Crystal & Symmetry & Method & ΔH$_{mix}$ relative to SnSi$_3$O$_8$ (C2/m) and SnHf$_3$O$_8$ (C2/m) [meV/atom] & Orientationally averaged effective hole mass (harmonic average) [m0] \\
\hline
triclinic ordered Sn$_{0.5}$Si$_{0.5}$HfO$_4$ & P-1 & DFT (PBE) & 61.80 & 2.068 \\